Simulation summary

When L11 CuNi(11-20) surface (6.2 Å thick film) is calculated with DFT (r2SCAN), the E_vac − EF is 4.43 eV.

When TiTaSi4(010) surface (Amm2) (7.1 Å thick film) is calculated with PW91, the E_vac − EF is 4.68 eV.

We ran optB86b-vdW on HfTiSi2(010) surface (P2_1/m) (7.4 Å thick film) and found that its E_vac − EF is 3.96 eV.

When Hf2Ti2CN(010) surface (Cmmm) (11.4 Å thick film) is calculated with DFT-PBE, the E_vac − EF is 3.49 eV.

We ran DFT-PBE on hexagonal tungsten silicide(0001) surface (4.4 Å thick film) and found that its E_vac − EF is 4.44 eV. In experiments on WSi2 (I4/mmm), the work function is 4.62 eV.

When a (110) thin film of ScAg (~7 Å thick, outermost Sc replaced by Lu) is calculated with DFT (r2SCAN), the E_vac − EF is 3.67 eV.

When a (010) thin film of indium(III) antimonide (~9 Å thick, outermost Sb replaced by P) is calculated with DFT-PBE, the E_vac − EF is 4.29 eV.

We ran PBE+D3(BJ) on a nanosheet of TiSSe (P6_3mc) (1 ML) (remark: doubtful) and found that its E_vac − EF is 5.47 eV.